Computed values

- an O vacancy near the interface of amorphous Al2O3 on bixbyite In2O3(001), 2.4 Å into the bixbyite In2O3 from interface 1: DFT (r2SCAN) (remark: one site in one model; one charge is only metastable; the same calculation in HSE06 missed its lab check) ε(+2/+1) − E$_{VBM}$ of bixbyite In$_{2}$O$_{3}$ 2.06 eV, ε(+2/0) − E$_{VBM}$ of bixbyite In$_{2}$O$_{3}$ 1.97 eV, ε(+1/0) − E$_{VBM}$ of bixbyite In$_{2}$O$_{3}$ 1.87 eV